{"compound": "(100)-(2×1) Si₀.₅Ge₀.₅ with one F on each dimer atom", "system": "etch step (*Ge)GeF3 → *GeF + GeF2(g) (GeF2 leaving; once the site has reacted with 2 F2), in-plane supercell area: 1.22 nm2", "method": "RPBE//r2SCAN+rVV10", "remark": "not checked against measurements; one random arrangement of the alloy; other bonds change too", "reaction energy with the products still adsorbed [eV]": 0.29}
{"compound": "HfZrO₄", "space_group": "Pc, no. 7", "system": "Y(Hf)-F(O) complex, polar orthorhombic phase, Hf and Zr in alternate (001) planes, charge +1, spin 1/2, on the O site with 2 Hf and 1 Zr at a mean 2.11 Å, about C1 symmetry, nucleus: F with 1 Y at 2.20 Å, 1 Zr at 2.21 Å, 1 Hf at 2.23 Å and 1 O at 2.41 Å, part of the defect, 3.17 Å from the atom with the most spin", "method": "r2SCAN on HSE06 geometries", "remark": "a lower, rearranged state exists; in a test radical the isotropic part was over 25% off the all-electron value", "isotropic part of the fluorine-19 hyperfine coupling [MHz]": -0.53, "¹⁹F dipolar hyperfine coupling T (A∥ = A_iso + 2T) [MHz]": 1.17}
{"compound": "NiSi", "space_group": "Pnma, no. 62", "system": "V_Ni–C complex, C coordination: 4 Si + 1 Ni", "method": "r²SCAN", "remark": "rough, from a coarse k-mesh", "relaxation volume ΔV_rel [Å3]": 1.0}
{"compound": "low-density a-InGaZnO₄ (ρ = 5.24 g/cm³)", "system": "O atom (neighbours Ga at 1.80 Å (which has 3 O), Ga at 1.91 Å (4 O), Zn at 1.96 Å (4 O); 4.36 Å from the defect) at an O vacancy holding one H (charge 0; as H on metal; the missing O was bonded to 2 In and 2 Zn; nearest metals In at 2.0 Å, Zn at 2.2 Å, Zn at 2.2 Å, In at 2.2 Å and Ga at 2.7 Å)", "method": "HSE06 on r2SCAN geometries", "remark": "a learned potential made the glass; it may ionize in a larger cell; this form is never the stable one in HSE06", "l = 0 component of the spin population in the atom's PAW augmentation sphere [electrons]": 0.006, "p contribution to the atom's net spin in its projector augmented-wave (PAW) sphere [electrons]": 0.069}
{"compound": "V_O filled by one H in amorphous In-Mg-O, In:Mg = 5:1", "system": "mean across sites", "method": "HSE06 (relaxed in HSE06)", "remark": "a learned potential made the glass; not checked against measurements", "H incorporation energy per atom in the vacancy, referenced to H₂ gas, charge 0 when empty and +1 when filled, Fermi level at the CBM (negative is favorable) [eV]": -0.56, "H incorporation energy per atom in the vacancy, referenced to H₂ gas, charge +2 when empty and +1 when filled, Fermi level at the CBM (negative is favorable) [eV]": -0.01}
{"compound": "antipolar Pbca phase of ZrO₂ with Sr substituted on 6.25% of the cation sites and 3.12% of the O sites vacant for charge compensation", "system": "epitaxially strained to the (111) plane of the polar phase at 0% biaxial strain, in its own lowest-energy orientation, single Zr₃₀Sr₂O₆₂ SQS", "method": "r2SCAN+rVV10", "remark": "not checked against measurements", "shortest pseudocubic lattice parameter [Å]": 5.053, "bpc (apc ≤ bpc ≤ cpc) [Å]": 5.170, "max(apc, bpc, cpc) [Å]": 5.276}
{"compound": "clean wurtzite ZnO(101̄0) slab", "system": "ordered monolayer of the phosphonic acid C11H25O4P (R-PO(OH)2 → RPO3H* + H*, R = 11-hydroxyundecyl, H* on a surface anion), 1-molecule cell, 2.98 molecules/nm²", "method": "optB88-vdW on rev-vdW-DF2 geometries", "remark": "this kind of calculation missed its lab check; such changes were mostly too negative", "change in work function after coating, taken as the vacuum-level step with band bending neglected [eV]": -1.26}
{"compound": "first transition state in the aqueous cleavage of the Si-Si bond of SiF3-Si(SiH3)(GeH3)2 (a cluster model of SiGe) by HF", "system": "3 further explicit waters, etchant at 1 mol/L, associative path; at this point: Si-F forms and H transfer", "method": "ωB97M-V/SMD//B3LYP-D4", "Wiberg bond index of the Si–Si bond to the leaving group": 0.92, "IAO charge on the central Si atom [e]": 1.69, "IAO atomic charge on the departing Si atom [e]": -0.17, "Wiberg index for the partially formed Si-F bond": 0.14}
{"compound": "the reaction Ir(CH2CHCH2)2* + O* → Ir(CH2CHCH2)(CH2CCH2)* + OH* on Ir(111)", "method": "harmonic transition-state theory on r2SCAN+rVV10//rev-vdW-DF2", "remark": "the same calculation in rev-vdW-DF2 missed its lab check on barriers", "200 °C forward rate constant per site at unit coverages, log10(k/s⁻¹)": 1.0, "300 °C forward rate constant per site at unit coverages, log10(k/s⁻¹)": 3.1, "400 °C forward rate constant per site at unit coverages, log10(k/s⁻¹)": 4.5, "log10 of the backward rate constant in site⁻¹ s⁻¹ at 300 °C and unit coverages": 2.4}
{"compound": "m-HfO₂", "system": "Lu(Hf)-In(Hf) complex, total magnetic moment 1 μB for q = -1 and 0 μB for q = -2, metastable configuration at q = -1", "method": "HISS", "remark": "one charge is never the lowest (negative U); the pair isn't bound at some charges; the host also self-traps holes; from an extrapolated curve; such barriers missed their lab check, and real ones can be far lower", "height of the crossing point above the initial-state minimum in the configuration coordinate diagram, hole capture at q = -2 [eV]": 0.00, "activation barrier for capture of a hole at charge -2, Marcus model [eV]": 0.01}
{"compound": "α-Al₂O₃", "system": "Zn(Al)-Hf(Al) complex, net charge 0 e", "method": "r²SCAN", "remark": "such values missed their lab check, which had only other elements", "Al 2p ΔBE (initial state, defective minus perfect crystal, 3-atom average at 2.8 Å from the defect center) [eV]": -0.08, "Al 2p ΔBE (initial state, defective minus perfect crystal, 2-atom average at 3.0 Å from the defect center) [eV]": 0.03}
{"compound": "amorphous oxide with a metal composition of In:Ga:Zn = 2:3:1", "system": "O atom (bonded to 1 In and 2 Ga; to 2 In and 2 Ga without the defect; 1.83 Å from the defect) at an O vacancy (charge +2; the missing O was bonded to 2 In and 2 Ga; nearest metals Ga at 2.2 Å, In at 2.4 Å, In at 2.5 Å, Ga at 3.0 Å and Ga at 3.3 Å)", "method": "r²SCAN", "remark": "such values missed their lab check; a learned potential made the glass", "¹⁷O quadrupole coupling constant (C_Q) [MHz]": 5.39, "quadrupolar asymmetry parameter ηQ": 0.48}
{"compound": "reactant complex (RC) of the protolysis BBr₂OH(g) + H₂O(g) → BBr(OH)₂(g) + HBr(g)", "system": "singlet spin state", "method": "ωB97X-D3(BJ)", "B-Br internuclear distance for the bond broken in going from reactants to products [Å]": 1.94, "Mayer bond order (MBO) of the B–Br bond cleaved during the reaction": 1.20, "H-O internuclear distance for the bond broken in going from reactants to products [Å]": 0.97, "Mayer bond order (MBO) of the H–O bond cleaved during the reaction": 0.97, "B-O internuclear distance for the bond formed in going from reactants to products [Å]": 3.41, "B-O MBO (bond formed on reaction)": 0.00}
{"compound": "pristine Al(111)", "system": "surface Al atom (bonded to 9 Al, and to Si of the adsorbate; 0.1 Å above the adsorbate-free surface's top heavy atom; one of 2 alike) beside the adsorbed product of the step SiH3* → SiH2* + H* (earlier: SiH4 dissociates at its bond to H), adsorbate coverage of 0.91 per nm²", "method": "PBEsol ΔSCF on r2SCAN+rVV10 geometries", "remark": "its lab check passed, but had no case like this; the product may have lower forms", "Al 2p3/2 core-level binding energy relative to EF (calibrated against one experimental peak) [eV]": 72.60, "XPS chemical shift of Al 2p3/2 from the substrate component [eV]": -0.05}
{"compound": "β-ZrF4(-111)", "system": "reaction ZrI* + F* + SiI4(g) → ZrI2* + SiFI3(g) at a top Zr atom (originally bonded to 6 F), 1.80 nm² cell", "method": "RPBE//r2SCAN+rVV10", "remark": "not checked against measurements", "ΔE_rxn for the ligand-uptake step [eV]": 0.65}
{"compound": "4H-SiC", "system": "v(C)-Al(Si) complex, most stable geometry for each charge state", "method": "HSE06", "remark": "not checked against measurements", "minimum eigenvalue of the elastic dipole tensor P(q = +1), electron chemical potential at the VBM (positive for a defect that expands the host) [eV]": -0.9, "second-largest principal value of the elastic dipole tensor Pij at q = +1 with the Fermi level at the valence band edge (positive sign for expansion) [eV]": 4.7, "largest elastic dipole eigenvalue at charge +1, Fermi energy at the valence-band maximum (positive if the lattice expands) [eV]": 4.7}
{"compound": "single adatom of Sn at a step of type A (square microfacet) on Co(0001)", "method": "r2SCAN+rVV10", "remark": "this method missed its lab check on barriers", "hopping activation energy on the upper side of the step, on the terrace [eV]": 0.043, "activation energy for adatom hopping along the foot of the step [eV]": 0.199, "activation energy for hopping down over the step edge, starting at the upper edge [eV]": 0.617, "additional step-edge barrier for hopping down, taken as descent saddle energy minus terrace saddle energy [eV]": 0.558, "activation energy for step descent via the exchange mechanism, starting at the upper edge [eV]": 0.391, "Ehrlich–Schwoebel barrier for exchange (step-descent saddle energy minus terrace saddle energy) [eV]": 0.333}
{"compound": "V₂AlC", "space_group": "P6₃/mmc, no. 194", "system": "Nb(V)", "method": "r²SCAN", "remark": "not checked against measurements", "solution energy of Nb relative to bulk Nb and bulk V [eV]": 0.34}
{"compound": "SnS-type SiGeS₂ monolayer, SiS side up and GeS side down", "system": "diagonal-displacement phase, variable-cell relaxed", "method": "r²SCAN", "remark": "not checked against measurements; the gap closes away from the polar form, so it's sensitive to the k-mesh", "ΔE vs. the polar structure [meV per 4-atom cell]": 318.69}
{"compound": "C-doped GaP (F-43m, 6.25% of P sites substituted, 1.5×10²¹ cm⁻³)", "system": "non-SOC calculation, ordered array of neutral impurities, host at its undoped r2SCAN lattice constants", "method": "r²SCAN", "remark": "not checked against measurements", "E_VBM − EF [eV]": 0.319, "distance of the Fermi level below the bottom of the conduction band [eV]": 2.174}
{"compound": "sinoite (Si₂N₂O)", "system": "P(Si), total magnetic moment 1 μB for q = -2 and 0 μB for q = -3, metastable configuration at q = -2", "method": "HSE06", "remark": "it has rearranged away from the named sites; one charge is never the lowest (negative U); such energies were too low in their lab check", "vertical optical ionization energy, electron to the conduction band, initial charge state -3 [eV]": 2.14, "vertical photoluminescence energy for hole capture at charge -3 [eV]": 4.45}
{"compound": "Si₂CN₄", "space_group": "Aea2, no. 41", "system": "W(Si)", "method": "r²SCAN", "remark": "the spin is unsure", "W local moment for q = +1 (PAW sphere) [μB]": 0.80, "W local moment for q = 0 (PAW sphere) [μB]": 1.57, "W local moment for q = -3 (PAW sphere) [μB]": 0.75}
{"compound": "bare, unpassivated (110) In₀.₅Ga₀.₅As", "system": "Cl atom (bonded to As of the surface) of reacted Cl2 (split into Cl (on In) and Cl (on As)), adsorbate coverage of 0.69 per nm²", "method": "r2SCAN+rVV10", "remark": "the alloy is an ordered stand-in; other products may be lower", "length of the Cl-As bond to the substrate [Å]": 2.22, "height z (z = 0 at the top heavy atom of the adsorbate-free surface) [Å]": 1.0}
{"compound": "Ni2Si", "space_group": "Pnma", "system": "P trapped at a vacancy of Ni, the lowest of the inequivalent Ni sites, P next to 8 Ni, one Si atom moved from its own site to a site of Ni", "method": "r²SCAN", "remark": "not checked against measurements; the lowest interstitial has a host atom off its site, which may take a high barrier to reach; in the undisturbed crystal it would dissolve less, bind to vacancies more strongly and perhaps move faster; includes the vacancy's move to another kind of site", "ZPE-uncorrected E_bind(P_i–vacancy) with attraction taken as positive [eV]": 2.44, "binding energy Eb between the vacancy and the P interstitial (zero-point vibrations included, positive if binding is favourable) [eV]": 2.45}